YbNi₄Cd (F4̄3m), -3% biaxial (111) strain at constant perpendicular cell length | r²SCAN (remark: without LO-TO splitting) | top zone-centre optical mode: 351 1/cm
Cs₂Pb₂O₃ (R3̄m) | LDA (remark: without LO-TO splitting) | top zone-centre optical mode: 639 1/cm
HfV2PtS8 (C2/m), on the lattice of HfSn2PtS8 | PBEsol (remark: without LO-TO splitting) | top zone-centre optical mode: 319 1/cm
ScAu₂NiB (P4/mmm) | PBEsol (remark: without LO-TO splitting) | top zone-centre optical mode: 530 1/cm
Ta₅V (Cmmm), +2.25% (010) biaxial strain | SevenNet-l3i5 (machine-learned potential) (remark: without LO-TO splitting) | top zone-centre optical mode: 217 1/cm
MgNi₃S₄ (P4̄3m), [001], [110] shear strain component = +4.5% | PET-OMat-S (machine-learned potential) (remark: without LO-TO splitting) | top zone-centre optical mode: 449 1/cm
double perovskite Cs₂NaLuBr₆ | N12 (remark: without LO-TO splitting) | top zone-centre optical mode: 175 1/cm
BaInN (P4/nmm) | HSE06 (remark: without LO-TO splitting) | top zone-centre optical mode: 595 1/cm
Rh2Cu3 (I4/mmm) | PET-OMat-S (machine-learned potential) (remark: without LO-TO splitting) | top zone-centre optical mode: 242 1/cm
CuSc₄AlTe₈ (P4̄2m), lattice fixed to that of CuIn₄AlTe₈ | r²SCAN (remark: without LO-TO splitting) | top zone-centre optical mode: 308 1/cm
SnGe6Si (I-4) | GFN1-xTB (tight binding) (remark: without LO-TO splitting) | top zone-centre optical mode: 307 1/cm
TaVIr₂O₈ (Immm), +1% biaxial (001) strain at constant perpendicular cell length | r²SCAN (remark: without LO-TO splitting) | top zone-centre optical mode: 805 1/cm